PET-OMAD-S (machine-learned potential) predicts that monoclinic MoW₃Si₈ (P2/m) has an energy of formation of -0.48 eV/atom. PBE gives NbW2Mo2 (Fmm2) (+1.5% biaxial strain in the (001) plane) a volume of 16.6 Å³/atom.